Calculated properties

ωB97M-V/SMD//B3LYP-D4 gives the aqueous oxidation of the Ge-H bond of GeH(GeH3)(OH)-H (a cluster model of germanium) by H2O2 (3 further explicit waters, etchant at 1 mol/L, multistep oxidation) (remark: this method missed its lab check) a Gibbs energy of the reactant complex relative to the separated reactants (25 °C) of 22.5 kJ/mol, a Gibbs energy of the first transition state relative to the separated reactants (Ge-O forms and 2 H transfers, 25 °C) of 96.6 kJ/mol, a Gibbs energy of the intermediate relative to the separated reactants (adduct, 25 °C) of 95.4 kJ/mol, a Gibbs energy of the second transition state relative to the separated reactants (H-O forms, Ge-H breaks and O-O breaks, 25 °C) of 154.9 kJ/mol and a Gibbs energy of the product complex relative to the separated reactants (25 °C) of -363.8 kJ/mol.
ωB97M-V/SMD//B3LYP-D4 gives F⁻-mediated splitting of Ge(OH)₃-OGe(OH)₃ (GeO₂ model cluster) at its Ge–O bond under aqueous conditions (1 M etchant, 4 more waters treated explicitly, associative channel) (remark: this method missed its lab check) a Gibbs energy of the reactant complex relative to the separated reactants (25 °C) of -10.2 kJ/mol, a Gibbs energy of the first transition state relative to the separated reactants (Ge-F forms, 25 °C) of 1.3 kJ/mol, a Gibbs energy of the first intermediate relative to the separated reactants (adduct, 25 °C) of -14.7 kJ/mol, a Gibbs energy of the second transition state relative to the separated reactants (H transfer, 25 °C) of 45.7 kJ/mol, a Gibbs energy of the second intermediate relative to the separated reactants (adduct, 25 °C) of 39.6 kJ/mol and a Gibbs energy of the third transition state relative to the separated reactants (Ge-O breaks and H transfer, 25 °C) of 44.2 kJ/mol.
LC-ωPBE-D3(BJ)/SMD//B3LYP-D4 predicts that the aqueous Si(OSiH₃)F₂-OSiH₃ + H₃PO₄ reaction (Si–O cleavage, SiO₂ cluster model) (microsolvated with 1 extra H2O, 1 mol·L⁻¹ etchant, associative (via adduct)) (remark: this method missed its lab check) has a Gibbs energy of the reactant complex relative to the separated reactants (25 °C) of 28.5 kJ/mol, a Gibbs energy of the first transition state relative to the separated reactants (Si-O forms, 25 °C) of 38.4 kJ/mol, a Gibbs energy of the intermediate relative to the separated reactants (adduct, 25 °C) of 32.4 kJ/mol, a Gibbs energy of the second transition state relative to the separated reactants (Si-O breaks and H transfer, 25 °C) of 49.1 kJ/mol and a Gibbs energy of the product complex relative to the separated reactants (25 °C) of 35.5 kJ/mol.
ωB97M-V/C-PCM//B3LYP-D4 gives F⁻-mediated splitting of SiF₃-OSi(OH)₃ (SiO₂ model cluster) at its Si–O bond under aqueous conditions (1 M etchant, 4 more waters treated explicitly, associative channel) (remark: this method missed its lab check) a Gibbs energy of the reactant complex relative to the separated reactants (25 °C) of -5.4 kJ/mol, a Gibbs energy of the first transition state relative to the separated reactants (Si-F forms, 25 °C) of 1.2 kJ/mol, a Gibbs energy of the first intermediate relative to the separated reactants (adduct, 25 °C) of -46.2 kJ/mol, a Gibbs energy of the second transition state relative to the separated reactants (Si-O forms, 25 °C) of -32.6 kJ/mol, a Gibbs energy of the second intermediate relative to the separated reactants (adduct, 25 °C) of -41.7 kJ/mol and a Gibbs energy of the third intermediate relative to the separated reactants (adduct, 25 °C) of 0.4 kJ/mol.